Calculated properties

compound, space group, theory, remark, result, lab value
barićite (Mg3(PO4)2·8H2O), -, r2SCAN+rVV10, -, E_f -1.7 eV per atom, -
orthorhombic Ta2Zr3Nd, No. 25, r2SCAN, -, E_f 0.1 eV per atom, -
monoclinic Mn2Li2GeO5 (010), No. 8, r2SCAN, -, valence band maximum below the vacuum level 3.9 eV, -
monoclinic ZrAl2BaO6, No. 15, r2SCAN, -, ρ_calc 4.64 g cm⁻³; formation energy ΔE_cp relative to the most competing phases 32 meV per atom; cohesive energy 6.62 eV per atom, -
cubic PbHgPd2 (211), No. 225, r2SCAN+rVV10, -, γ_surf 1.0 J/m^2, -
tetragonal FeCuHoSrO5 (001), No. 99, r2SCAN+U, may be polar, γ_surf 1.4 J/m^2, -
orthorhombic Ag4ZrAs3, No. 63, r2SCAN+rVV10, -, net magnetic moment μ 0.0 Bohr magnetons per atom, -
monoclinic NiLu2O5, No. 12, r2SCAN+U, -, ρ_calc 8.49 g cm⁻³; formation energy ΔE_cp relative to the most competing phases 64 meV per atom, -
rhombohedral IrLa2CaO6, No. 148, r2SCAN, the magnetic order is undecided, maximum local moment m_max 0.49 μ_B; μ_0M 0.08 T; energy change from FM to the most stable non-FM ordering 0.0 meV per magnetic atom, -
triclinic ScSb3Te6, No. 2, r2SCAN+rVV10, -, ρ_calc 6.01 g cm⁻³; formation energy ΔE_cp relative to the most competing phases 3 meV per atom; cohesive energy 3.22 eV per atom, -
hexagonal Rh6CrMo, No. 187, r2SCAN+rVV10, -, maximum local moment m_max 2.58 μ_B; μ_0M 0.00 T; Fermi-level spin polarization magnitude 0.00 %; energy change from FM to the most stable non-FM ordering -67 meV per magnetic atom, -
CrRhS3, R-3, r2SCAN+rVV10, -, maximum local moment m_max 2.63 μ_B; μ_0M 0.00 T; energy change from FM to the most stable non-FM ordering -31.1 meV per magnetic atom, -
monoclinic TaHfGa2N5, No. 6, r2SCAN, -, E_f -1.1 eV per atom, -
tetragonal LaBaGe3, No. 122, r2SCAN, -, ρ_calc 5.65 g cm⁻³; formation energy ΔE_cp relative to the most competing phases 44 meV per atom; cohesive energy 4.25 eV per atom; total density of states (TDOS) at E_F 0.34 per eV per atom, -
tetragonal CuK2Cl4, No. 136, r2SCAN+U, -, E_f -1.6 eV per atom, "CuK2Cl4 (phase not stated): formation enthalpy = -1104 kJ/mol (single crystal, 298.15 K)"
monoclinic MoGd2O5, No. 12, r2SCAN, -, ρ_calc 7.43 g cm⁻³; formation energy ΔE_cp relative to the most competing phases 26 meV per atom; cohesive energy 6.65 eV per atom, -